{"compound": "lithium arsenide", "space_group": "Immm", "method": "PBEsol", "highest zone-center phonon frequency of the computed cell [cm^-1]": 467.2}
{"compound": "Ba2MgAg7", "space_group": "P-4m2", "system": "Ca substituting for Mg, 1 in 4", "method": "r²SCAN", "DOS within ~0.4 eV of E_F [states/eV per atom]": 0.385}
{"compound": "Pt2AuSn4", "space_group": "R-3m", "method": "PBEsol", "remark": "without LO-TO splitting", "maximum zone-center phonon frequency (no LO-TO splitting) [cm^-1]": 171}
{"compound": "SrInClBr2", "space_group": "P21/m", "method": "HSE12+SOC", "computed band gap E_g [eV]": 3.97}
{"compound": "IrCoPbO6", "space_group": "P312", "system": "O_i^{×}, calculated in a cell of 27 atoms", "method": "PBEsol", "DOS within ~0.4 eV of E_F [states/eV per atom]": 0.656, "spin polarisation in the vicinity of the Fermi level [%]": -1.85, "maximum local spin moment [μ_B]": 0.201}
{"compound": "Cu2SnTe3", "space_group": "Imm2", "system": "(010) surface, 19.3 Å film", "method": "r2SCAN+SOC", "computed band gap E_g [eV]": 0.00}
{"compound": "Rb2GeClBr3(100) surface", "space_group": "Immm", "system": "5.2 Å thin film", "method": "PBEsol+D3(BJ)", "remark": "doubtful: it includes the strain energy of another functional's geometry", "E_surf [J/m²]": 0.26}
{"compound": "YRhBC", "space_group": "P4/nmm", "system": "Rh_i^{×}, 32-atom simulation cell, with respect to the elemental phases", "method": "PBEsol", "defect formation energy [eV]": 2.85}
{"compound": "stannite Cu2HgSnS4", "method": "vdW-DF-C09", "computed E_gap (HOMO-LUMO) [eV]": 0.022}
{"compound": "V3Pt5", "space_group": "Amm2", "method": "MACE-MPA-0 (machine-learned potential)", "ΔE_f [eV/atom]": -0.48}
{"compound": "SrMnF6(11-20) surface", "space_group": "R-3m", "system": "7.1 Å thin film", "method": "HISS", "maximum local spin moment [μ_B]": 2.650}
{"compound": "MgSc2Au", "space_group": "P4/mmm", "system": "Ag substituting for Mg, 1 in 8", "method": "r2SCAN+rVV10", "DOS within ~0.4 eV of E_F [states/eV per atom]": 0.597}
{"compound": "MgMnRhPt", "space_group": "F-43m", "method": "PBEsol", "DOS within ~0.2 eV of E_F [states/eV per atom]": 0.476, "avg. Fermi velocity v_F [10⁵ m/s]": 3.182, "spin polarisation in the vicinity of the Fermi level [%]": 39.17, "VRH shear modulus G [GPa]": 76.24, "Hill-averaged Young's modulus [GPa]": 197.5, "C11 [GPa]": 223.7}
{"compound": "PbSnSTe", "space_group": "P-1", "system": "V_Te^{×} (next to 2 Pb and 4 Sn), 32-atom simulation cell, with respect to the elemental phases", "method": "PBEsol", "remark": "doubtful", "defect formation energy [eV]": 1.86}
{"compound": "Ti5MoCu2", "space_group": "I4/mmm", "system": "V_Ti^{×} (next to 2 Cu, 4 Mo and 8 Ti), calculated in a cell of 32 atoms", "method": "r²SCAN", "DOS within ~0.4 eV of E_F [states/eV per atom]": 1.254}
{"compound": "CaMgS2(001) surface", "space_group": "Cmcm", "system": "8.2 Å thin film", "method": "rev-vdW-DF2", "IP [eV]": 5.39}